We ran AM05 on CuGa2PS2 (space group I-4m2) (+3% uniaxial strain parallel to [001]) and found that its average volume per atom is 19.2 A^3/atom.